First-principles data

With DFT-PBEsol, we obtain for the (010) surface of MgCdZn2Se4 in Cm (8.2 Å film) an ionization potential (IP) of 5.85 eV.
With HISS, we obtain for triclinic V₂AgO₆ (110) in P1̄ (9.9 Å film) an ionization potential (IP) of 8.55 eV.